{"compound": "clean W(110)", "system": "surface W atom (bonded to 10 W, and to O and C of the adsorbate; 0.1 Å above the adsorbate-free surface's top heavy atom; one of 2 alike) beside reacted CO2 (split into CO (on W) and O (on W)), surface coverage 0.88 nm⁻²", "method": "r²SCAN ΔSCF on r²SCAN+rVV10 geometries", "remark": "its lab check passed, but had no case like this; other products may be lower", "W 4f7/2 binding energy (referenced to the Fermi level, calibrated to one measured line) [eV]": 31.37, "W 4f7/2 binding energy shift relative to the substrate peak [eV]": -0.02, "initial-state contribution to the W 4f7/2 core-level shift relative to the substrate peak [eV]": 0.13, "final-state (screening) contribution to the W 4f7/2 binding energy shift from the substrate line [eV]": -0.15}